First-principles data

We ran r²SCAN on Y_Zr-C_O in monoclinic zirconium dioxide (charge +3, at a 3-fold site of O, C1 symmetry, local vibrational mode: the highest of 3, mainly a stretch of O-C) (remark: its lab check passed, but had no case like this) and found that its change in harmonic wavenumber when the defect's carbon-12 atom is replaced by carbon-13 is -30.7 cm⁻¹ and its ¹⁶O → ¹⁸O isotope shift of the harmonic frequency for an O atom 1.30 Å from the defect C atom is -23.6 cm⁻¹.
When the CoH(PF3)4* fragmentation step giving CoH(PF3)3* + PF3* on an Co(0001) slab is calculated with rev-vdW-DF2 (remark: it probably has a faster way to split; the saddle is mainly another motion than the bond's breaking), the breaking Co-P bond distance at the TS is 2.08 angstrom, the absolute value of the transition-state imaginary frequency, frozen slab is 27 cm⁻¹, the net Bader charge of the adsorbate at the transition state is -0.20 e and the change in forward activation energy on including zero-point energy is -0.08 eV.
When the Pt_i defect in MgO (magnesium oxide) (in the lowest form on its migration path) is calculated with HSE06 (remark: not checked against measurements), the algebraically smallest eigenvalue of Pij, the elastic dipole tensor, in the 0 charge state (positive if the crystal expands) is 29.5 eV, the middle principal value of the elastic dipole tensor Pij at q = 0 (positive = expands the crystal) is 36.0 eV and the largest principal value of the elastic dipole tensor in charge state 0 (positive for lattice expansion) is 47.6 eV.
We ran r²SCAN+rVV10 on the IrAl(110)/wz-ZnO(0001)/IrAl(110) stack in short circuit (8 cation planes thick, CsCl-type IrAl strained to fit the film, abrupt single-domain model, at the interface that the polarization points away from) (remark: not checked against measurements; the electrode is strained by up to 6.5%; an electrode reconstructed) and found that its number of contacts per unit area between film Zn and electrode Ir atoms is 4.4 per nm², its shortest distance from a film zinc atom to an electrode iridium atom is 3.02 angstrom and its mean interfacial bond length between film Zn and electrode Ir is 3.02 angstrom.
When the Si_Sb defect in GaSb (gallium antimonide) (charge -1) is calculated with r²SCAN (remark: such values missed their lab check, which had only other elements; one k-point can split like atoms by about 0.3 eV), the initial-state Ga 2p core-level binding-energy shift relative to the perfect crystal, averaged over 4 atoms 2.4 Å from the defect center is -0.45 eV and the initial-state Sb 3d core-level binding-energy shift relative to the perfect crystal, averaged over 12 atoms 4.3 Å from the defect center is -0.22 eV.
We ran r²SCAN ΔSCF on r²SCAN+rVV10 geometries on a surface Zn atom (bonded to 4 O; 1.2 Å below the adsorbate-free surface's top heavy atom; one of 5 alike) beside reacted SiHMe3 (split into C3H9Si (on O) and H (on Zn)) on ZnO(0001) (wurtzite, hydroxylated, 5.6 bridging OH/nm²) (coverage 0.92 per nm²) (remark: its lab check passed, but had no case like this; the slab has an unscreened polarization field; the slab's own field lowers the top's lines by roughly 0.2 eV against the substrate's; its calibration, in a metal, may not carry over; other products may be lower) and found that its BE(Zn 2p3/2) relative to E_vac of the surface prior to adsorption (single-line experimental calibration) is 1024.61 eV.
We ran HSE06 on the La_Sn defect in Zn2SnO4 (zinc orthostannate) (space group P4_122, #91) (remark: a charge may not be stable; not checked against measurements) and found that its luminescence band width at room temperature for capture of an electron by the defect with charge 0 is 0.65 eV.
When H_i-Ta_Hf in monoclinic hafnia (net spin 1 μB at charge -1 and 2 μB at charge -2, in a metastable form at charge -1) is calculated with r²SCAN (remark: the pair isn't bound at some charges; such values missed their lab check), the Franck–Condon relaxation energy in charge state -1 after a vertical transition from charge state -2 is 0.77 eV, the Huang–Rhys factor in charge state -1, starting from the geometry of charge state -2 is 17, the effective vibrational quantum ħΩ at charge -1 along the generalized coordinate Q between charge states -1 and -2 is 36 meV and the effective vibrational quantum ħΩ at charge -2 along the generalized coordinate Q between charge states -1 and -2 is 32 meV.
When a single interstitial Mo atom in a-La2Si2O7 (charge +5, Fermi level at mid-gap, mean over cells' lowest sites) is calculated with HSE06 on r²SCAN geometries (remark: not checked against measurements; a learned potential made the glass), the insertion energy relative to an isolated Mo atom is -5.22 eV.
When one adsorbed Zn atom at a B-type step (triangular, {111}-like step face) on Zn(0001) is calculated with transition-state theory on r²SCAN+rVV10 (remark: this method missed its lab check on barriers; only a scale, as the barrier is under 3 kT), the hop frequency per pathway on the terrace at 25 °C is 2.8e+11 s⁻¹, the hop frequency per pathway on the terrace at 100 °C is 3.4e+11 s⁻¹, the hop frequency per pathway on the terrace at 250 °C is 4.2e+11 s⁻¹ and the hop frequency per pathway on the terrace at 400 °C is 4.8e+11 s⁻¹.
When an O atom (bonded to 1 Ga and 2 Zn; 3.92 Å from the defect) at interstitial H (charge +1; as a hydroxyl; nearest metals Ga at 2.4 Å, Zn at 2.5 Å, Zn at 2.6 Å, Ga at 2.8 Å and Ga at 3.1 Å) in a-GaZnO (Ga:Zn = 2:1) is calculated with r²SCAN (remark: not checked against measurements; a learned potential made the glass; without the cell's charged background, about 0.2 eV higher per unit of positive charge; with the core hole its sign may differ), the initial-state chemical shift of the O 1s binding energy from its mean in the defect-free film is -0.09 eV and the initial-state ΔBE(O 1s) vs. the same atom without the defect is 0.25 eV.
We ran HSE06 on r²SCAN geometries on an H atom (neighbours Ga at 1.65 Å (which has 4 O), In at 1.94 Å (5 O); nearest O at 2.35 and 2.48 Å; H at 2.05 Å) at an O vacancy holding two H (charge 0; as two H on metals; the missing O was bonded to 2 In and 2 Ga; nearest metals Ga at 2.2 Å, Ga at 2.2 Å, In at 2.3 Å, In at 2.8 Å and In at 3.4 Å) in a-InGaO (In:Ga = 1:1) (remark: such values missed their lab check, which had only other elements; a learned potential made the glass) and found that its ²H quadrupolar coupling constant (C_Q) is 0.051 MHz and its electric-field-gradient (EFG) asymmetry η is 0.83.
We ran r²SCAN on layered hexagonal GaN doped with 33.3 cat% Lu, held flat (clamped to the wurtzite phase's (0001) plane at -3% biaxial strain, one quasi-random Ga32Lu16N48 cell) (remark: not checked against measurements) and found that its unit-cell edge length a is 3.264 angstrom and its lattice parameter c is 5.889 angstrom.
When a Ta atom (bonded to 1 O at 1.90 Å and 5 N at 2.11 to 2.29 Å; in the electrode's outer plane) in a stack of amorphous Al2O3 sandwiched between TaN(001) electrodes is calculated with r²SCAN (remark: one small model of the interface; the stack has a lower, rebuilt form), the ground-state atoms-in-molecules (AIM) charge on Ta is 2.49 e.
We ran HSE06 (partly with r²SCAN force constants) + T-matrix on the Li_Ge defect in Ge (germanium) (charge -3, Li relaxed off the site, like an interstitial beside a vacancy) (remark: not checked against measurements; rough, as its electronic state depends on the k-points; rough, as an atom is too loosely held to be harmonic) and found that its first (lowest) phonon-scattering resonance frequency, from phase shifts, whether sharp or broad is 1.6 THz.
When an ordered monolayer of the thiol C6H6S (R-SH → RS* + ½ H2, R = phenyl) on clean Ta-terminated θ-TaN(0001) (3.84 molecules per nm², 2 per cell) is calculated with r²SCAN+rVV10 on rev-vdW-DF2 geometries (remark: not checked against measurements; the uncoated surface has a lower, rebuilt form; a ring has leant over, and binds through its carbons), the SAM formation energy per molecule vs the unfunctionalized surface and gas-phase precursor (negative if exothermic) is -4.14 eV.